compound, space group, functional, remark, result
BeAl2SiN4, #121, DFT (r2SCAN), signs depend on the cell's orientation, ions' part of the Pockels coefficient (r41) -0.77 pm/V; ions' part of the Pockels coefficient (r63) -0.65 pm/V
lithium strontium orthosilicate, #152, DFT (r2SCAN), signs depend on the cell's orientation, ions' part of the Pockels coefficient (r41) -0.03 pm/V; ions' part of the Pockels coefficient (r11) 0.11 pm/V
chalcopyrite beryllium silicon nitride, #122, DFT (r2SCAN), signs depend on the cell's orientation, ions' part of the Pockels coefficient (r41) 0.52 pm/V; ions' part of the Pockels coefficient (r63) 0.52 pm/V
Al5As3S3, #25, DFT (r2SCAN), signs depend on the cell's orientation, ions' part of the Pockels coefficient (r51) 0.23 pm/V; ions' part of the Pockels coefficient (r23) -0.38 pm/V; ions' part of the Pockels coefficient (r42) -0.44 pm/V; ions' part of the Pockels coefficient (r13) 0.45 pm/V; ions' part of the Pockels coefficient (r33) 0.10 pm/V
zincblende beryllium telluride, -, DFT (r2SCAN), signs depend on the cell's orientation, ions' part of the Pockels coefficient (r41) 0.78 pm/V
Be4Si2O7(OH)2, #36, DFT (r2SCAN), signs depend on the cell's orientation, ions' part of the Pockels coefficient (r42) -0.03 pm/V
chalcopyrite copper aluminum disulfide, #122, DFT (r2SCAN), signs depend on the cell's orientation, ions' part of the Pockels coefficient (r41) -0.71 pm/V; ions' part of the Pockels coefficient (r63) -0.61 pm/V
Si2(CN2)N2, #41, DFT (r2SCAN), signs depend on the cell's orientation, ions' part of the Pockels coefficient (r51) 0.02 pm/V; ions' part of the Pockels coefficient (r13) 0.14 pm/V
Sr2Al2GeO7, #4, DFT (r2SCAN), signs depend on the cell's orientation, ions' part of the Pockels coefficient (r52) 0.01 pm/V
MgBeSe2, #122, DFT (r2SCAN), signs depend on the cell's orientation, ions' part of the Pockels coefficient (r41) 0.81 pm/V; ions' part of the Pockels coefficient (r63) 0.73 pm/V
chalcopyrite BeGeN2, -, DFT (r2SCAN), signs depend on the cell's orientation, ions' part of the Pockels coefficient (r63) 0.54 pm/V; ions' part of the Pockels coefficient (r41) 0.62 pm/V